crystal & case & method & remark & energy relative to the bulk β (C2/m) phase and free H2O at 0 K [meV per cation] \\
\hline
β-Ga2O3(100) slab in vacuum (6 cation layers, bulk space group C2/m) & indices based on a 12.2 × 3.0 × 5.8 Å unit cell, 2×1 supercell, coverage of 2 H2O per 35 Å² on each side & r²SCAN on r²SCAN+rVV10 geometries & not checked against measurements & 6.7 \\